First-principles data

r2SCANh gives La2TiNbO3N3 [R3] an average volume per atom of 12.8 A^3/atom.
r²SCAN predicts that V4N3 [Pbam] has a modulus of elasticity in shear of 156 GPa and an elastic modulus of 388 GPa.
r²SCAN gives Na2AlO(BO3) [P2_1/c] an average volume per atom of 12.5 A^3/atom.
r²SCAN gives TaNb2O5 [P-1] a computed E_gap of 0.00 eV.
r²SCAN gives Ag4RuO5 [P-1] a formation energy of -0.46 eV/atom.
r²SCAN predicts that LaMnNi2 [P4/mmm] has a magnetization M of 0.06 μB per atom.
r²SCAN gives a (110) slab of antiperovskite Mn3PtN [Pm-3m] a surface energy per unit area of 1.67 J m-2.
r2SCAN+rVV10 gives ZrRuF8 [C2/m] a magnetization M of 0.00 μB per atom.
GGA-PBEsol predicts that a (02-21) slab of Y2Fe3Ru [R-3m] has a surface energy per unit area of 1.92 J m-2.
r2SCAN+U gives Li2NiMn2AlO8 [P2_1] a magnetization M of 0.00 μB per atom.
r²SCAN predicts that Zr7N8 [P-1] has a modulus of elasticity in shear of 153 GPa and an elastic modulus of 377 GPa.
PET-MAD, harmonic, on a structure that the potential relaxed and DFT didn't predicts that La2GeTe4 [P-4m2] has a minimum optical mode frequency at Γ from a machine-learning force field (MLFF, imaginary modes negative) of 5 cm-1, a highest Γ-point phonon frequency without LO-TO splitting (machine-learning potential) of 240 cm-1, a lowest cell-doubling zone-boundary phonon frequency (MLIP, imaginary modes shown as negative) of -12 cm-1, a largest imaginary phonon frequency from a machine-learning potential (given as negative, 0 if none) of -12 cm-1 and a maximum phonon frequency (machine-learning potential) of 240 cm-1.
r2SCAN+rVV10 gives GdBrCl [P63mc] a compression modulus of 26 GPa.
r²SCAN predicts that B5C2 [P2_1/c] has a modulus of elasticity in shear of 251 GPa and an elastic modulus of 573 GPa.
r²SCAN predicts that BaCa2O3 [Pnma] has a formation energy of -2.81 eV/atom.
r2SCAN+U+rVV10 gives FeTiSnO6 [P-1] an average volume per atom of 11.6 A^3/atom.